Simulation summary

Crystal, Space group, Case, Method, Remark, Computed band gap [eV]
monoclinic LaYbH2O4, Pm, -2.4% biaxial strain in the (100) plane, DFT (PBEsol), 4f levels left out, 3.86